DFT results

| formula | symmetry | theory | net magnetization [μB per atom] |
|---|---|---|---|
| Ti2RuO6 | Pmn21 | r2SCANh | 0.00 |
| trigonal MgAlAsTe | P3m1 | r2SCAN+rVV10 | 0.00 |